Within r²SCAN+rVV10, BaAgTeF [P4/mmm] is found to have a shear modulus of 18 GPa and a Young's modulus of 49 GPa. Within r2SCAN, YThCo10 [Cmmm] (nonmagnetic calculation) is found to have a volume of 13 Å³ per atom. La5RhSn4 [Cmcm] was studied in r2SCAN, where its density equals 6.88 g/cm³, its energy above competing phases equals 74 meV/atom, its cohesive energy equals 4.67 eV/atom and its states at Fermi level equals 0.54 per eV per atom. Y6Pt7Zn [R-3] was studied in r2SCAN, where its magnetic moment equals 0.0 μB per atom. NaCaMgZrCo3Si3 [P4/nmm] was studied in r2SCAN, where its volume equals 18 Å³ per atom. LiCaAlN2 [P21/c] was studied in r2SCAN, where its density equals 2.98 g/cm³, its energy above competing phases equals 23 meV/atom and its cohesive energy equals 4.57 eV/atom. Within r2SCAN, the (01-12) surface of Lu2O3 [R-3c] is found to have a surface energy of 1.3 J/m². Within r2SCAN, Li6PuZr2N6 [P-31m] is found to have a largest atomic moment of 3.56 μB, a magnetisation of 0.00 T and a lead of parallel spins over the best other order of -7 meV per magnetic atom.